compound  theory  remark  result
elementary step C2H5* + * → CH3* + CH2* on Ru(10-15)  harmonic transition-state theory on optB88-vdW//rev-vdW-DF2  the same calculation in rev-vdW-DF2 missed its lab check on barriers  log10 of the forward rate coefficient in s⁻¹ at 200 °C 3.8; log10 of the forward rate coefficient in s⁻¹ at 300 °C 5.6; log10 of the forward rate coefficient in s⁻¹ at 400 °C 6.8; log10 of the backward rate constant in site⁻¹ s⁻¹ at 300 °C and unit coverages 2.4
surface reaction C2H4* + O* ⟶ CH2CH* + OH* on the Mo(321) slab  harmonic transition-state theory on optB88-vdW//rev-vdW-DF2  the same calculation in rev-vdW-DF2 missed its lab check on barriers  log₁₀(k_1/s⁻¹), forward step, per site with θ = 1 for each adsorbed reactant, T = 200 °C 0.0; log₁₀(k_1/s⁻¹), forward step, per site with θ = 1 for each adsorbed reactant, T = 300 °C 2.3; log₁₀(k_1/s⁻¹), forward step, per site with θ = 1 for each adsorbed reactant, T = 400 °C 3.9; log10 of the backward rate constant in site⁻¹ s⁻¹ at 300 °C and unit coverages 4.3